Calculated properties

| formula | symmetry | method | shear modulus μ [GPa] | elastic modulus (E) [GPa] |
|---|---|---|---|---|
| Zr2GeTe | #194 | r2SCAN | 47 | 120 |
| TaMnSi | #189 | r2SCAN | 112 | 275 |
| PbSi3 | #115 | r2SCAN | 44 | 110 |
| La2PbTe | #123 | r2SCAN+rVV10 | 28 | 71 |
| TiV5C6 | #12 | r2SCAN | 221 | 535 |
| LuMoO4 | #2 | r2SCAN | 46 | 121 |
| NdScSn | #139 | r2SCAN | 40 | 99 |
| ScHf2N3 | #71 | r2SCAN | 186 | 450 |
| CdZn2Te3 | #44 | r2SCAN+rVV10 | 20 | 54 |
| Ti3SnN | #63 | r2SCAN | 70 | 182 |
| NASICON-type sodium zirconium phosphate | - | r2SCAN | 50 | 127 |
| Zn16Hf7WO32 | #12 | r2SCAN | 47 | 124 |
| CNS2F5 | #2 | r2SCAN+rVV10 | 6 | 16 |
| TlFeMo2O8 | #147 | r2SCAN+U+rVV10 | 21 | 47 |
| Ti2FeRu4RhB2 | #10 | r2SCAN | 138 | 352 |
| CrO2F2 (chromyl fluoride) | #14 | r2SCAN+rVV10 | 16 | 38 |